First-principles data

When a neutral Y-on-In antisite (site 2 of 2) in CsYIn2Br6 [R3] (30-atom cell, from the pure elements) is calculated with r²SCAN+D3(BJ), the formation energy E_f is -0.3 eV.
We ran r²SCAN on a v_Ir⁰ center (site 2 of 3) in V₂Ru₃Ir₃ [Pm] (32-atom host supercell, chemical potentials taken from the elemental phases) and found that its formation energy E_f is 3.2 eV.
We ran SevenNet-0 (machine-learned potential) on a V_Pd⁰ center (8-fold site) in Ca₂ScPd₃As₄ [P4̄m2] (40-atom host supercell, chemical potentials taken from the elemental phases) and found that its formation energy E_f is 1.2 eV.
When a V_Ta⁰ center (site 2 of 2) in ordered Ta₀.₇₅Nb₀.₂₅Co₃ [P6̄m2] (48-atom host supercell, chemical potentials taken from the elemental phases) is calculated with MS-PBEl (remark: doubtful: it includes the strain energy of another functional's geometry), the formation energy E_f is 4.0 eV.
We ran GGA-PBEsol on a P_Al⁰ center (site 1 of 4) in Al₇PSb₆ [I4̄m2] (28-atom host supercell, chemical potentials taken from the elemental phases) and found that its formation energy E_f is 1.7 eV.
When a neutral Ti vacancy (site 2 of 2) in Ta2Ti3C5 [R-3m] (40-atom cell, from the pure elements) is calculated with PET-MAD-S 1.6 (machine-learned potential), the formation energy E_f is 7.9 eV.
When a v_C⁰ center (site 3 of 3) in Nb₂VWC₃ [R3m] (28-atom host supercell, chemical potentials taken from the elemental phases) is calculated with HSE (remark: doubtful: it includes the strain energy of another functional's geometry), the formation energy E_f is 3.0 eV.
We ran PET-OMat-S (machine-learned potential) on a V_Sc⁰ center (5-fold site) in Sc₁₀As₃Se₃ [P31m] (48-atom host supercell, chemical potentials taken from the elemental phases) and found that its formation energy E_f is 1.2 eV.